Computed values

[r2SCAN+rVV10] Cl2 at bare θ-TaN(0001) with Ta termination, coverage 1.12 per nm², reacted: split into 2 × Cl (on Ta), 1 Cl-Cl bond opened (remark: the surface is metastable, as it has a lower form): net Bader charge on the adsorbate's original atoms = -1.37 e, ΔWF on adsorption = -0.48 eV